Computed values

inverse Heusler Fe$_2$CoAl, (110)-oriented surface, 8.0 Å thick film by PBEsol+DMFT => calculated band gap 0.00 eV
SbAsSSe2 (space group Cm) by LDA (VWN) => calculated band gap 0.28 eV
Li$_3$MgW$_2$Pd$_{18}$ (space group I4mm, No. 107) by HISS => calculated band gap 0.00 eV
AgZn$_2$ (space group P6$_3$/mmc, No. 194) by HSE06 => calculated band gap 0.00 eV
PdSnSe3 (space group P21/m), sheet, 1 layer by HSE06+D3(BJ) => calculated band gap 0.00 eV
ZrPtGe (space group Pnma, No. 62), (001)-oriented surface, 7.7 Å thick film by r²SCAN+SOC => calculated band gap 0.00 eV
CoAl2TeO8 (space group Cmmm), (100) surface, 9.2 Å film by HSE06 (remark: doubtful) => calculated band gap 0.27 eV
MnPtSe$_4$ (space group C2/m, No. 12), nanosheet, 1-layer slab by rVV10 (remark: not the ground state) => calculated band gap 0.22 eV